| compound | system | functional | result |
|---|---|---|---|
| gaseous GaH(NMe3)⁺ | doublet, cation of: hydrido(trimethylamine)gallium | ωB97X-D3(BJ) | center–ligand internuclear distance R(Ga–H) 1.589 Å; Ga–N distance 2.057 Å; θ_H-Ga-N 108 degrees |
| gaseous GaH3(PH3) | - | PBE0-D3(BJ) | d(Ga-H), centre to ligand 1.561 Å; d(Ga-P), centre to ligand 2.522 Å; IAO charge on the central Ga 0.15 e; QTAIM atomic charge q(Ga) at the central atom 1.10 e |
| gaseous [GaH]2 | - | PBE0-D3(BJ) | d(Ga-H), centre to ligand 1.865 Å; IAO charge on the central Ga 0.17 e; QTAIM atomic charge q(Ga) at the central atom 0.50 e; internuclear distance between the central atoms 3.014 Å |
| gaseous GaH2⁺ | singlet, cation of: gallium dihydride | ωB97X-D3(BJ) | center–ligand internuclear distance R(Ga–H) 1.521 Å; H–Ga–H angle 180 degrees |
| gaseous GaH2(NHtBu) | - | PBE0-D3(BJ) | d(Ga-H), centre to ligand 1.548 Å; d(Ga-N), centre to ligand 1.809 Å; IAO charge on the central Ga 0.56 e; QTAIM atomic charge q(Ga) at the central atom 1.30 e |
| gaseous GaH2(OtBu) | - | PBE0-D3(BJ) | d(Ga-H), centre to ligand 1.541 Å; d(Ga-O), centre to ligand 1.776 Å; IAO charge on the central Ga 0.72 e; QTAIM atomic charge q(Ga) at the central atom 1.39 e |
| gaseous GaH2Me | name: dihydrido(methyl)gallium | ωB97X-D3(BJ) | center–ligand internuclear distance R(Ga–H) 1.571 Å; Ga–C distance 1.965 Å; minimum bond angle θ(C–Ga–H) 120 degrees; widest C–Ga–H angle 121 degrees; H–Ga–H angle 119 degrees |
| gaseous GaHI⁺ | singlet, cation of: hydridoiodogallium | ωB97X-D3(BJ) | Ga–H distance 1.521 Å; Ga–I distance 2.333 Å; θ_H-Ga-I 180 degrees |
| gaseous GaHBr2⁻ | doublet, anion of: dibromohydridogallium | ωB97X-D3(BJ) | Ga–H distance 1.608 Å; center–ligand internuclear distance R(Ga–Br) 2.431 Å; Br–Ga–Br angle 106 degrees; θ_Br-Ga-H 107 degrees |
| gaseous GaH | name: gallium monohydride | ωB97X-D3(BJ) | Ga–H distance 1.672 Å |
| gaseous GaH(NMe3) | name: hydrido(trimethylamine)gallium | ωB97X-D3(BJ) | center–ligand internuclear distance R(Ga–H) 1.691 Å; Ga–N distance 2.342 Å; θ_H-Ga-N 84 degrees |
| gaseous GaHBr2 | name: dibromohydridogallium | ωB97X-D3(BJ) | Ga–H distance 1.544 Å; center–ligand internuclear distance R(Ga–Br) 2.264 Å; Br–Ga–Br angle 116 degrees; θ_Br-Ga-H 122 degrees |
| gaseous GaH2Ph | - | PBE0-D3(BJ) | d(Ga-H), centre to ligand 1.556 Å; d(Ga-C), centre to ligand 1.939 Å; IAO charge on the central Ga 0.57 e; QTAIM atomic charge q(Ga) at the central atom 1.22 e |
| gaseous GaH(OH)⁻ | singlet, anion of: hydrido(hydroxo)gallium | ωB97X-D3(BJ) | center–ligand internuclear distance R(Ga–H) 1.759 Å; Ga–O distance 1.914 Å; θ_H-Ga-O 94 degrees |
| gaseous GaH(NH3) | name: amminehydridogallium | ωB97X-D3(BJ) | center–ligand internuclear distance R(Ga–H) 1.691 Å; Ga–N distance 2.421 Å; θ_H-Ga-N 81 degrees |
| gaseous GaHMe⁻ | singlet, anion of: hydrido(methyl)gallium | ωB97X-D3(BJ) | center–ligand internuclear distance R(Ga–H) 1.718 Å; Ga–C distance 2.094 Å; θ_C-Ga-H 95 degrees |